formula & symmetry & case & method & remark & work function φ [eV] \\
\hline
Ti2GaC & R-3m & (11-20) surface, 4.6 Å film & DFT (r2SCAN) & - & 3.68 \\
IrIn2 & - & (110) film, about 9 Å thick, with Sn for the outermost In & hybrid DFT (HSE06) & - & 4.52 \\
AuHgS & C2/m, #12 & (001) face, film 12.9 angstroms in thickness & DFT (LDA) & - & 5.11 \\
Nb2TiSe6 & - & chlorine on the selenium site (next to 1 Nb and 2 Ti) in a sheet, 1/18 substitution & hybrid DFT (HSE06) & - & 5.19 \\
AuAg6Zn2 & - & (110) thin film, thickness: approx. 11 Å, indexing: ordered cell, substitution: Pd for outermost Ag & hybrid DFT (HSE06) & doubtful: the cells may differ in a second way, such as a distortion that only some of them made, so their differences needn't come from the stated change & 4.57 \\
B2 VRu & Pm-3m, #221 & (110) face, film 4.2 angstroms in thickness & DFT (PBEsol) & - & 4.74 \\
HfBiTe & R-3m, #166 & nanosheet, N = 4 layers & DFT (r2SCAN) & - & 4.82 \\
Zr3Se & - & (110) film, about 8 Å thick, with Hf for the outermost Zr & DFT (r2SCAN) & - & 3.34 \\